Formula & System & Method & Remark & Smallest bond length d(P–In) [angstrom] & Maximum P–In bond length [angstrom] & Bond length between surface P and adsorbate In [angstrom] \\
\hline
bare InP(110) & surface P atom (bonded to 3 In, and to In of the adsorbate; 0.1 Å below the adsorbate-free surface's top heavy atom; one of 2 alike) beside the adsorbed product of the step InMe3 → InMe2* + Me*, coverage 0.68 per nm² & r²SCAN+rVV10 & the product may have lower forms & 2.50 & 2.68 & 2.67 \\